crystal & symmetry & case & method & substitution energy [eV] \\
\hline
Ti$_{4}$Co$_{7}$Ge$_{6}$ & Im$\bar{3}$m & Sc$_\text{Ti}$, on 1 of 8 sublattice sites & PET-OMat-S (machine-learned potential) & -0.47 \\
IrCo$_{5}$Al$_{2}$ & Amm2 & Pd$_\text{Ir}$, on 1 of 4 sublattice sites & PBEsol & -0.01 \\